Simulation summary

According to HSE06-D3(BJ)//r2SCAN+rVV10, tris(dimethylamino)(methyl)silane adsorbed on amorphous HfO₂ with 6.7 OH per 100 Å² of surface (1.19 nm² cell) (remark: not checked against measurements; one patch of a glass that a learned potential made) has a ΔE_ads for the molecularly adsorbed state (negative = stable) of -1.34 eV. According to DD-PBE0 on r2SCAN geometries, amorphous La₂O₃ with one added Ru atom (charge 0, mean over cells' lowest sites) (remark: not checked against measurements; a learned potential made the glass; the glass settled further in some cells) has a solution energy (atomic Ru reference) of -3.29 eV. At the HISS level, O at an interstitial site in low-density amorphous InGaZnO₄, ρ = 5.53 g cm⁻³ (at a site where it rests at charge 0 as a peroxide ion, with O bonded to Zn at 2.00 Å, Ga at 2.05 Å, In at 2.38 Å, and O bonded to Zn at 1.97 Å, Zn at 2.11 Å, Fermi level at the conduction band minimum, against ½O2) (remark: a learned potential made the glass; not checked against measurements, and a related check on crystals missed; one site in one model; includes a lasting rearrangement of the glass) shows an E^f (q = -2) of -1.96 eV. At the HSE06 (partly with r2SCAN force constants) + T-matrix and Boltzmann transport level, Ge on Si's site in diamond cubic Si (Fd-3m) (neutral, 1e20 defects/cm³) (remark: the same calculation in r2SCAN missed its lab check) shows a reduction in lattice thermal conductivity at 300 K of 38 % and a defect contribution to the thermal resistivity at 300 K of 3.6 m K/kW. At the transition-state theory on r2SCAN+rVV10 level, the reaction O-H* + (O)2AlMe* → (O)3Al* + CH4 (later ligand exchange; following O-H* + AlMe3 → O-AlMe2* + CH4 and then O-H* + O-AlMe2* → (O)2AlMe* + CH4; the grafted Al is bonded to two O and one OH of the surface) on amorphous SiO2 with 4.1 OH per nm² (1.45 nm² cell) (remark: this method missed its lab check on barriers; one patch of a glass that a learned potential made) shows a log10 of the rate constant in s⁻¹ at 100 °C of 0.5, a log10 of the rate constant in s⁻¹ at 200 °C of 3.0, a log10 of the rate constant in s⁻¹ at 300 °C of 4.6 and a log10 of the rate constant in s⁻¹ at 400 °C of 5.8. At the transition-state theory on optB88-vdW//r2SCAN+rVV10 level, the reaction HfCl4 → HfCl3* + Cl* at a full inhibitor layer of dichlorodimethylsilane (bound by SiMe2Cl2 → SiC2H6* + 2 Cl*; 2.0 per nm²), less one molecule per cell, on bare W(110) (1.48 nm² cell, gas at 10 Pa) (remark: not checked against measurements; from a constrained structure, not a true saddle; the inhibitors move aside, over an unknown barrier; the product can fall back, so it assumes a further step that takes 1 s; with estimated vibrations) shows a log10(net TOF / s⁻¹) at 150 °C, without competing reactions of -2.7, a log10(net TOF / s⁻¹) at 250 °C, without competing reactions of -2.1 and a log10(net TOF / s⁻¹) at 350 °C, without competing reactions of -1.6. According to harmonic transition-state theory on optB88-vdW//rev-vdW-DF2, the reaction RuF4* → RuF3* + F* on Al-terminated RuAl(100) precovered with 11.2 F per nm² (1.07 nm² cell) (remark: the same calculation in rev-vdW-DF2 missed its lab check on clean surfaces' barriers; the surface itself rearranges; the layer rearranges into a higher form than its reference, and a lower one may exist) has a log₁₀ of the forward rate constant k_f (s⁻¹) at 200 °C of 5.1, a log₁₀ of the forward rate constant k_f (s⁻¹) at 300 °C of 6.5, a log₁₀ of the forward rate constant k_f (s⁻¹) at 400 °C of 7.6 and a common logarithm of the rate constant of the back reaction in s⁻¹ per site, at 300 °C and unit coverages of 9.2. At the ωB97M-V//ωB97X-D3(BJ) level, the gas-phase dissociation Mo(dmae)2⁺ → Mo(dmae)⁺ + dmae (dmae: 2-dimethylaminoethoxo) (remark: not checked against measurements) shows a dissociation energy D_0 of 5.69 eV. According to GGA-PBEsol, ReBe2 (P63/mmc) (remark: not checked against measurements) has a total Fermi surface area, summed over both spins of 32.2 Å⁻², an average Fermi velocity of 6.23 ×10⁵ m/s and a Fermi-level DOS per atom of 0.338 states/(eV atom). At the PBEsol + transition-state theory with r2SCAN vibrations level, trigonal Al₃Ni₂ (#164) (stoichiometric crystal) (remark: the same calculation in r2SCAN missed its lab check on diffusion in compounds; leaves out a mechanism that could be faster; a lower path may exist) shows a local Arrhenius slope −k_B ∂ln D/∂(1/T) at 300 °C for net-transport, non-tracer D of Al within the basal plane of 3.21 eV, a log10 of the mass-transport (not tracer) diffusion coefficient of Al in cm²/s at 100 °C in the basal plane of -45.1, a log10 of the mass-transport (not tracer) diffusion coefficient of Al in cm²/s at 300 °C in the basal plane of -29.9 and a log10 of the mass-transport (not tracer) diffusion coefficient of Al in cm²/s at 400 °C in the basal plane of -25.7. According to rev-vdW-DF2, the elementary step CH₃C(CH₃)NCCH₂* + * → CH₃C(CH₂)NCCH₂* + H* on NiSi₂(111) with Si termination (remark: not checked against measurements) has a reaction energy at infinite separation of the adsorbed species of 0.08 eV. According to PBE0-D3(BJ)//ωB97X-D3(BJ), the gas-phase dissociation Hf(MeCp)2(OMe) → Hf(MeCp)(OMe) + MeCp (remark: not checked against measurements) has a bond dissociation energy (BDE) at 0 K of 4.35 eV. According to r2SCAN on HSE06 geometries, a N-on-Si antisite (NSi) in beta-trisilicon tetranitride (charge 0, spin 1/2, about C1 symmetry, nucleus: Si with 4 N at 1.71 to 1.83 Å, 3.0 Å from the atom with the most spin) (remark: the isotropic part lacks core polarization) has a ²⁹Si Fermi contact term of -14.1 MHz and a ²⁹Si dipolar hyperfine coupling T (A∥ = a_iso + 2T) of -1.58 MHz. According to harmonic transition-state theory on RPBE//rev-vdW-DF2, the reaction CH2NH* → CHNH* + H* on Si-terminated ZrSi2(021) (axes c < a < b) has a log₁₀ of the forward rate constant k_f (s⁻¹) at 200 °C of 3.8, a log₁₀ of the forward rate constant k_f (s⁻¹) at 300 °C of 5.4, a log₁₀ of the forward rate constant k_f (s⁻¹) at 400 °C of 6.6, a common logarithm of the rate constant of the back reaction in s⁻¹ per site, at 300 °C and unit coverages of 3.1 and a reactive sticking coefficient at 300 °C (log10) of -2.9. At the ωB97M-V//ωB97X-D3(BJ) level, the gas-phase dissociation LaMeCl2⁺ → LaCl2⁺ + CH3 (remark: not checked against measurements) shows a dissociation energy D_0 of 0.57 eV. According to optB88-vdW//r2SCAN+rVV10, an inhibitor layer of methoxytrimethylsilane (bound by SiMe3(OMe) → SiC4H11O* + ½ H2) on TiN (100), bare (1.78 nm² cell) (remark: r2SCAN+rVV10 missed its lab check on layers' densities and losses; its electronic state is in doubt; this layer may not form) has a saturated surface coverage, with filling stopped when sites run out or the energy gain per further molecule is more than 0.5 eV below that of the first of 2.2 molecules per nm². At the PBEsol on r2SCAN+rVV10 geometries level, a Pca2_1 ZrO₂ (001) slab in vacuum (4 cation layers) (polar axis c, in-plane lattice relaxed, with areas as cut, bare, faces named by its polarization as cut) (remark: not checked against measurements) shows an energy of the parent bulk crystal relative to the bulk monoclinic (P21/c) phase of 52.3 meV per cation. At the r2SCAN ΔSCF on r2SCAN+rVV10 geometries level, a C atom (bonded to H, 2 C and Ru; one of 4 alike) of intact adsorbed tricarbonyl(1,3-cyclohexadiene)ruthenium on p(2×1)-O/Mo(110) (0.5 ML, threefold hollow) (coverage 0.89 per nm²) (remark: not checked against measurements; at best metastable, as a reacted form is lower) shows a core-level C 1s binding-energy shift (relative to C bonded to H, 2 C and Ru in gaseous Ru(chd)(CO)3, 1.41, 1.43 and 2.19 Å from its heavy neighbours, after adding the adsorbate-free surface's work function) of -1.31 eV, an initial-state part of the C 1s shift (relative to C bonded to H, 2 C and Ru in gaseous Ru(chd)(CO)3, 1.41, 1.43 and 2.19 Å from its heavy neighbours, after adding the adsorbate-free surface's work function) of 0.73 eV and a final-state (screening) part of the C 1s shift (relative to C bonded to H, 2 C and Ru in gaseous Ru(chd)(CO)3, 1.41, 1.43 and 2.19 Å from its heavy neighbours, after adding the adsorbate-free surface's work function) of -2.04 eV. According to GGA-PBEsol, Sn ad-cluster of 5 atoms on Ru(0001) (unreacted with the surface) (remark: the same calculation in r2SCAN+rVV10 missed its lab check) has an energy of the heaped or upright form less the flat-lying form of 1.35 eV. At the GGA-PBEsol level, the solute element Al at the (111)-oriented free surface of cubic Cu (copper) (#225) (unreconstructed, with the B step (close-packed, with a triangular microfacet), on the vicinal (332) surface with terraces 11.7 Å wide, one Al per 7.6 Å of step, with Al in place of a top-layer Cu atom at the step's foot) shows a Δz above the unrelaxed step-edge atoms of -2.02 angstrom, a lateral distance from the unrelaxed step edge (positive towards the lower terrace) of 0.83 angstrom and a closest Al-Cu contact of 2.49 angstrom. According to r2SCAN+rVV10, an isolated TiO₂(101) slab of 4 cation layers cleaved from bulk anatase (I41/amd) (2×1 cell, with 2 × (O replaced by 2 F) on each face per 39 Å² cell) (remark: not checked against measurements) has a surface stress along the 7.55 Å cell edge (tensile positive) of 0.69 N/m, a surface stress perpendicular to the 7.55 Å cell edge (tensile positive) of 1.02 N/m and a shear surface stress along the 7.55 Å cell edge (absolute value) of 0.00 N/m. According to HSE06 on r2SCAN geometries, an O atom (bonded to 3 Ga; 3.96 Å from the defect) at an O vacancy holding one H (charge -1; as H on metal; the missing O was bonded to 3 Ga; nearest metals Ga at 1.9 Å, Ga at 1.9 Å, Ga at 2.3 Å, Zn at 3.2 Å and Ga at 3.3 Å) in amorphous gallium-zinc oxide (2:1 Ga:Zn) (remark: such values missed their lab check; a learned potential made the glass; metals trap two of the electrons, and in HSE06 such forms are almost never as stable as charge +1) has a C_Q (e²qQ/h) of ¹⁷O of 6.09 MHz. At the rev-vdW-DF2 level, the surface reaction CH₃NCH(ads) → CH₃NC(ads) + H(ads) on ScSi(010) with mixed Sc/Si termination (c < a < b) (remark: this method missed its lab check) shows an activation energy from the adsorbed reactant of 0.80 eV. At the DD-PBE0 level, interstitial F in non-crystalline In-Zn oxide of metal ratio In:Zn = 5:1 (mean over sites, Fermi level at the conduction band minimum, against ½F2) (remark: a learned potential made the glass; not checked against measurements) shows an E^f (q = -1) of -3.04 eV.